DFT results

DFT-PBEsol predicts that the band of the O-H stretch of hydrogen-bonded OH bonded to Si (one mode per cell) at the reacting site before the step O-Hf(OMe)3* → O-HfH(OMe)2* + H2C=O (earlier: Hf(OMe)4 monomer binds at O-H and loses OMe as MeOH) on low-cristobalite SiO2(101) (single-silanol coverage: 4.9 nm⁻²) (lateral cell size 1.6 nm²) (remark: not checked against measurements) has an infrared intensity (per cell, field normal to the surface) of 270 km/mol. DFT-PBEsol gives the band of the antisymmetric N-H stretch of weakly hydrogen-bonded NH2 bonded to Hf and Si (the lower in wavenumber of 2 such; one mode per cell) at the reacting site before the step N-HfCl(NH2)2* + NH3 → N-Hf(NH2)3* + HCl (earlier: HfCl4 binds at N-H and loses Cl as HCl, then NH3 replaces the grafted group's Cl with NH2, releasing HCl (twice)) on β-Si3N4(0001) with 6.0 NH2/nm² and 6.0 NH/nm² (lateral cell size 1.5 nm²) (remark: not checked against measurements; rough, from few k-points) an infrared intensity (per cell, summed over both in-plane directions) of 160 km/mol. DFT-PBEsol predicts that the band of the Hf-O stretch of OH bonded to two Hf (mixed with the bend of OH bonded to two Hf; the higher in wavenumber of 2 such; one mode per cell) at the reacting site after the step O-H* + HfCl4 → O-HfCl3* + HCl on hydroxylated (-111) surface of monoclinic HfO2 with 2.3 terminal OH/nm² and 2.3 bridging OH/nm² (lateral cell size 1.3 nm²) (remark: not checked against measurements; the product may have lower forms; less sure, as it couples to atoms that were held; rough, from few k-points) has an infrared intensity (per cell, summed over both in-plane directions) of 84 km/mol. rev-vdW-DF2 gives the band of the symmetric C-H stretch of CH2 bonded to C and S (one mode per cell) at the reacting site after the step EtSH → SEt* + H* (EtSH dissociates at a bond to H) on clean W(110) surface (lateral cell size 1.1 nm²) (remark: not checked against measurements; the product may have lower forms) an infrared intensity (per cell, field normal to the surface) of 1.2 km/mol. r2SCAN+rVV10 gives the band of the Hf-Cl stretch of Cl bonded to Hf (the higher in wavenumber of 2 such; one mode per cell) at the reacting site after the step S-H* + HfCl4 → S-HfCl3* + HCl on dimerized Ge(100)-(2×1) slab with one Ge–SH and one Ge–H bond per dimer (all Ge–SH on the same side of the row) (lateral cell size 1.3 nm²) (remark: not checked against measurements; the product may have lower forms) an infrared intensity (per cell, field normal to the surface) of 44 km/mol. rev-vdW-DF2 gives the band of the bend of OH bonded to two Zn (the lower in wavenumber of 2 such; one mode per cell) at the reacting site after the step O-H* + MoO2Cl2 → O-MoO2Cl* + HCl on amorphous InGaZnO4 with a surface OH density of 6.9 nm⁻² (lateral cell size 1.2 nm²) (remark: not checked against measurements; one small patch, and a learned potential made the glass; the product may have lower forms) an infrared intensity (per cell, field normal to the surface) of 0.0 km/mol. rev-vdW-DF2 gives the band of the wag of GeH2 bonded to two Ge (one mode per cell) at the reacting site after the step Ge2H6(g) → Ge2H5* + H* (at neighbouring atoms of two dimers in one row (bare Si and bare Ge)) on bare Si(001)-2×1 (lateral cell size 2.4 nm²) (remark: not checked against measurements; the product may have lower forms) an infrared intensity (per cell, field normal to the surface) of 42 km/mol. r2SCAN+rVV10 gives the band of the C-H stretch of CH3 bonded to Al and Mo (the higher in wavenumber of 2 such; one mode per cell) at the reacting site after the step AlHMe2 → AlMe2* + H* on clean Mo(110) surface (lateral cell size 1.1 nm²) (remark: not checked against measurements; the product may have lower forms) an infrared intensity (per cell, field normal to the surface) of 2.1 km/mol. DFT-PBEsol gives the band of the antisymmetric deformation of CH3 bonded to O (mixed with the umbrella of CH3 bonded to O; 4 modes per cell) at the reacting site after the step O-H* + SiPh(OMe)3 → O-SiPh(OMe)2* + MeOH on hydroxylated α-Al2O3(0001) (15.3 bridging OH/nm²) (lateral cell size 1.4 nm²) (remark: not checked against measurements; the product may have lower forms) an infrared intensity (per cell, field normal to the surface) of 3.1 km/mol. DFT-PBEsol predicts that the band of the Ge-H stretch of GeH bonded to three Si (one mode per cell) at the reacting site before the step O-H* + SiMe3(NMe2) → O-SiMe3* + HNMe2 on Si0.5Ge0.5(100) with OH on the Si atom and H on the Ge atom of every dimer, alternating sides along the row (lateral cell size 1.2 nm²) (remark: not checked against measurements; one random arrangement of the alloy; rough, from few k-points) has an infrared intensity (per cell, summed over both in-plane directions) of 80 km/mol. r2SCAN+rVV10 gives the band of the rock of CH3 bonded to C (mixed with the twist of CH2 bonded to C and Zn; the 3rd highest in wavenumber of 4 such; 3 modes per cell) at the reacting site after the step ZnEt2 → ZnEt* + Et* on bare Rh(111) (1.0 nm² cell) (remark: not checked against measurements; the product may have lower forms) an infrared intensity (per cell, field normal to the surface) of 0.7 km/mol. r2SCAN+rVV10 gives the band of the C-H stretch of CH3 bonded to three Ru (one mode per cell) at the reacting site after the step AlMe2(OiPr) → AlMe(OiPr)* + Me* on clean Ru(0001) surface (lateral cell size 1.0 nm²) (remark: not checked against measurements; the product may have lower forms) an infrared intensity (per cell, field normal to the surface) of 0.0 km/mol.